Simulation summary

crystal; system; method; remark; occupied KS level of H measured from the conduction-band minimum, q = -1 [eV]
interstitial H in amorphous In-Ge oxide (In:Ge = 5:1); mean over sites; HSE06; "a learned potential made the glass; probably too shallow; leaves out levels buried in the valence band, so may be too shallow"; -1.74
H at an interstitial site in amorphous In-Ta oxide (In:Ta = 5:1 at. ratio); mean over 3 sites with 1 In + 1 Ta around the site; HSE06; "a learned potential made the glass; probably too shallow; leaves out levels buried in the valence band"; -2.25